Calculated properties

Crystal & Symmetry & System & Method & Remark & Result \\
\hline
Mo2VO6 & P42/mnm, #136 & - & PBEsol & doubtful; without LO-TO splitting & highest phonon wavenumber at q = 0 (without LO–TO splitting) 764 cm⁻¹ \\
SrAu2ZnSn & I-4m2, #119 & Cu_{Zn}, site fraction 1/5 & r2SCAN & - & mean density of states in a window of roughly ±0.4 eV centred on EF 0.420 states/eV per atom \\
YbB2 & P6/mmm, #191 & Ga_{B}, site fraction 1/36 & r2SCAN & doubtful & mean density of states in a window of roughly ±0.4 eV centred on EF 3.129 states/eV per atom \\
AgGaTe2 & P-4m2, #115 & Mg_{Ag}, site fraction 1/8 & LDA & doubtful: it includes the strain energy of another functional's geometry & ΔE_sub -1.06 eV \\